Computed values

cubic intermetallic CoAl (Pm-3m), free-standing (110) slab, 0.8 nm thick,, thickness: 4 atomic layers, adsorbate: F (ordered, top side only), coverage: 8.9 atoms/nm²
functional: DFT (PBEsol)
remark: this method missed its lab check on elements' work functions
work function (mean of the top and bottom faces): 5.01 eV

pseudomorphic Pt overlayer on Ag(111), 3 ML film
functional: r²SCAN+rVV10
work function: 5.73 eV
shortest distance from the first layer to substrate Ag: 2.82 Å
Bader charge per atom of the first layer: -0.12 e
magnitude of the top layer's Hirshfeld spin moment per atom: 0.40 μB
top layer's d-band centre relative to the Fermi level: -2.17 eV

pseudomorphic Os overlayer on Ti(0001), 1 monolayer
functional: r²SCAN+rVV10
remark: the slab's magnetism may be an artefact; includes a change of the substrate itself
work function: 4.61 eV
shortest distance from the first layer to substrate Ti: 2.36 Å
magnitude of the top layer's Hirshfeld spin moment per atom: 0.00 μB
top layer's d-band centre relative to the Fermi level: -1.24 eV

pseudomorphic Co on Ag(111), 3 monolayers
functional: r²SCAN+rVV10
work function: 4.17 eV
shortest distance from the first layer to substrate Ag: 2.72 Å
Bader charge per atom of the first layer: 0.11 e
magnitude of the top layer's Hirshfeld spin moment per atom: 2.08 μB
top layer's d-band centre relative to the Fermi level: -1.84 eV

isolated Cu atom on defective free-standing ML 1H-NbS2 (one V_S, upper S sublayer), as adsorbed, incident from above, supercell with 47 atoms in the sheet
functional: rev-vdW-DF2
work function (on the atom's side): 6.01 eV

cubic intermetallic RuAl (Pm-3m), free-standing (110) slab, 0.63 nm thick,, thickness: 3 atomic layers, adsorbate: Cl (ordered, top side only), coverage: 7.9 atoms/nm²
functional: RPBE on rescaled r²SCAN geometries
remark: this method missed its lab check on elements' work functions
work function (mean of the top and bottom faces): 4.57 eV

Ta (Im-3m), free-standing 0.75 nm diameter [111] nanowire, 7 atoms per repeat
functional: r2SCAN meta-GGA
remark: this method missed its lab check on elements' work functions; magnetic here, unlike the bulk, perhaps spuriously
work function: 3.78 eV

cubic W (Im-3m), free-standing (110) slab, 0.67 nm thick,, 3 ML thick
functional: PBEsol on rescaled r²SCAN geometries
remark: this method missed its lab check on elements' work functions
work function: 4.95 eV

isolated Y atom on defective free-standing ML 1H-NbS2 (one V_S, upper S sublayer), as adsorbed, incident from above, supercell with 47 atoms in the sheet
functional: rev-vdW-DF2
work function (on the atom's side): 5.16 eV

ruthenium film strained to the in-plane lattice constant of bare TiN(100), 2 ML film
functional: r²SCAN+rVV10
work function: 4.83 eV
shortest distance from the first layer to substrate N: 2.02 Å
Bader charge per atom of the first layer: -0.08 e
magnitude of the top layer's Hirshfeld spin moment per atom: 1.05 μB
top layer's d-band centre relative to the Fermi level: -1.38 eV

cubic Rh (Fm-3m), unsupported nanowire of diameter 0.43 nm with its axis along [111], made, periodic cell containing 7 atoms
functional: PBEsol on rescaled r²SCAN geometries
remark: this method missed its lab check on elements' work functions
work function: 4.05 eV

tetragonal niobium arsenide NbAs (I4_1md), free-standing (001) slab, 0.59 nm thick,, non-symmetric slab, 4 layers of atoms, niobium-terminated upper face decorated with ordered nitrogen adatoms at an areal density of 8.3 nm⁻²
functional: RPBE on rescaled r²SCAN geometries
remark: this method missed its lab check on elements' work functions
work function (mean of the top and bottom faces): 5.62 eV

orthorhombic nickel silicide NiSi (Pnma), free-standing (010) slab, 0.67 nm thick,, thickness: 4 atomic layers, adsorbate: F (ordered, top side only), coverage: 3.5 atoms/nm²
functional: r2SCAN meta-GGA
remark: this method missed its lab check on elements' work functions
work function (mean of the top and bottom faces): 5.07 eV

SiF adsorbed on Ru/Si-terminated CsCl-type RuSi(110), surface cell area 0.97 nm²
functional: rev-vdW-DF2
remark: the surface itself rearranges; at best metastable in rev-vdW-DF2; a forced packing, past saturation
work function (15.4 per nm²): 6.99 eV
mean Bader charge per adsorbate (15.4 per nm²): 0.25 e

an adlayer of atomic Zn on Mo(110), 1.12 nm² cell
functional: rev-vdW-DF2
work function (0.9 per nm²): 4.66 eV
mean Bader charge per adsorbate (0.9 per nm²): -0.06 e
work function (14.3 per nm²): 4.59 eV
mean Bader charge per adsorbate (14.3 per nm²): -0.07 e
work function (18.7 per nm²): 4.45 eV
mean Bader charge per adsorbate (18.7 per nm²): -0.05 e

hexagonal molybdenum phosphide MoP (P-6m2), free-standing (10-10) slab, 0.84 nm thick,, non-symmetric slab, 6 layers of atoms, phosphorus-terminated upper face decorated with ordered fluorine adatoms at an areal density of 9.7 nm⁻²
functional: r2SCAN meta-GGA
remark: this method missed its lab check on elements' work functions
work function (mean of the top and bottom faces): 5.03 eV

adlayer of Me-amd on Sc/Si-terminated ScSi(010) (axes c < a < b), 1.16 nm² cell, Me-amd: N,N'-dimethylacetamidinate
functional: rev-vdW-DF2
work function (3.4 per nm²): 2.02 eV
mean Bader charge per adsorbate (3.4 per nm²): -0.75 e

an adlayer of CHC on Si-terminated Mo3Si(110), 1.35 nm² cell
functional: rev-vdW-DF2
remark: the surface itself rearranges
work function (7.4 per nm²): 4.14 eV
mean Bader charge per adsorbate (7.4 per nm²): -1.97 e
work function (8.1 per nm²): 4.04 eV
mean Bader charge per adsorbate (8.1 per nm²): -1.88 e
work function (8.9 per nm²): 3.87 eV
mean Bader charge per adsorbate (8.9 per nm²): -1.77 e

Pt(111) (clean surface), full inhibitor layer of pyridine (bound by pyridine → C5H4N* + ½ H2), 4.2 molecules per nm² in a 1.67 nm² surface cell
functional: r²SCAN+rVV10
work function: 2.72 eV

an adlayer of CH on Si-terminated tetragonal WSi2(112), 1.24 nm² cell
functional: rev-vdW-DF2
remark: the surface itself rearranges
work function (4.8 per nm²): 4.04 eV
mean Bader charge per adsorbate (4.8 per nm²): -1.79 e
work function (6.4 per nm²): 3.92 eV
mean Bader charge per adsorbate (6.4 per nm²): -1.80 e
work function (8.0 per nm²): 4.00 eV
mean Bader charge per adsorbate (8.0 per nm²): -1.80 e

cubic Cu (Fm-3m), free-standing (110) slab, 0.76 nm thick,, thickness: 6 atomic layers, adsorbate: N (ordered, top side only), coverage: 5.5 atoms/nm²
functional: r2SCAN meta-GGA
remark: this method missed its lab check on elements' work functions; the adsorbed layer is unstable against desorbing as molecules
work function (mean of the top and bottom faces): 4.55 eV

cubic cobalt silicide CoSi2 (Fm-3m), free-standing (111) slab, 0.61 nm thick,, 6 atomic planes, both surfaces ending in Si 0.77 Å above the adjacent Co plane as cut, ordered O overlayer adsorbed on the upper surface at a coverage of 8.2 atoms nm⁻²
functional: PBEsol on rescaled r²SCAN geometries
remark: this method missed its lab check on elements' work functions
work function (mean of the top and bottom faces): 6.09 eV

CHC(ads) layer on hex-MoSi2(10-11) (Si-term.), surface cell area 1.07 nm²
functional: rev-vdW-DF2
work function (4.7 per nm²): 4.07 eV
mean Bader charge per adsorbate (4.7 per nm²): -2.29 e
work function (6.6 per nm²): 3.84 eV
mean Bader charge per adsorbate (6.6 per nm²): -2.03 e

CHC adlayer on the Al-terminated Al3Ta(110) surface, surface cell area 1.4 nm²
functional: rev-vdW-DF2
remark: the surface itself rearranges; at best metastable in rev-vdW-DF2
work function (11.5 per nm²): 2.92 eV